Compound  Space group  System  Theory  Result
CuGeAsS  R3m, #160  mobile holes (h⁺)  HSE06 + spin-orbit coupling  Seebeck coefficient at 300 K (doping 1e+18 per cm³) 485 μV/K; Seebeck coefficient at 300 K (doping 1e+19 per cm³) 288 μV/K; Seebeck coefficient at 300 K (doping 1e+20 per cm³) 117 μV/K; Seebeck coefficient at 300 K (doping 1e+21 per cm³) 31 μV/K
perovskite InCrO$_{3}$  -  -  r²SCAN+U  percent change of axes for 1 percent of volume (a) 0.24; percent change of axes for 1 percent of volume (b) 0.46; percent change of axes for 1 percent of volume (c) 0.30